1. La2CoPtC in P4/mmm, on the lattice of La2CoAuC: DFT-PBEsol N(E) within ~0.2 eV of E<sub>F</sub> 0.527 states/eV per atom, modulus of rigidity (Hill average) 36.17 GPa, VRH Young's modulus 96.65 GPa, stiffness matrix element C11 164.7 GPa, stiffness matrix element C12 66.39 GPa, stiffness matrix element C13 36.36 GPa
2. Si<sub>4</sub>CSn<sub>3</sub> in Pmm2: DFT-r2SCAN maximum distance from Si to its first-shell neighbors 2.555 Å
3. BaNa<sub>2</sub>GeSSe<sub>3</sub> in Cmc2<sub>1</sub>: DFT-PBEsol electron band mass 0.46 m_e
4. CsHgTlCl<sub>6</sub> in P312: HSEsol calculated band-gap energy 3.31 eV
5. ZrAu<sub>5</sub>Ag<sub>2</sub> in I4/mmm, in the ZrPd<sub>5</sub>Ag<sub>2</sub> lattice: DFT-r2SCAN reflectivity at 589 nm 53.70 %, refractive index n (λ = 589 nm) 3.216, extinction coefficient k at 589 nm 3.163, refractive index n (λ = 193 nm) 1.280, extinction coefficient k at 193 nm 1.774
6. TiWNiAl5 in P2, +3% uniaxial strain along [010]: DFT-r2SCAN calculated band-gap energy 0.00 eV
7. Hf<sub>2</sub>CrSi<sub>6</sub> in C222: DFT-PBEsol mean atomic volume 14.5 Å³ per atom
8. Sr3PtAl2InSn2 in Amm2: rMS-RPBEl N(E) within ~0.2 eV of E<sub>F</sub> 0.404 states/eV per atom